Simulation summary

Formula	System	Theory	Remark	ΔE_seg from a substitutional site in bulk IrAl (negative = attractive) [eV]
substitutional Mn on the Ir site at the Σ3 (112)[11̄0] symmetric tilt grain boundary of CsCl-type IrAl	substituting for Ir 1.4 Å from the boundary plane, one solute atom per 0.88 nm²	r2SCAN	not checked against measurements	0.08